Calculated properties

1. F5 K2 Na1 O1 Ti1(100) slab [I4mm], 8.8 Å thick film: HSE12s computed E_gap 6.3 eV
2. Bi1 Fe1 O4(110) slab [I4₁md], 7.3 Å thick film: DFT-HSE06 computed E_gap 0.0 eV
3. La3V2N6 [I4/mmm], (101) surface, 3.8 Å film: DFT-HSE06 computed E_gap 0.0 eV
4. Fe1 Ir2 Mg1(110) slab [Fm3̄m], 4.3 Å thick film: MVS computed E_gap 0.0 eV